formula; symmetry; method; ΔH_f [eV/atom]
RbPbTlBr6; P312; GGA-PBEsol; -1.06
orthorhombic FeNiPt5; Imm2, no. 44; GGA-PBEsol; -0.09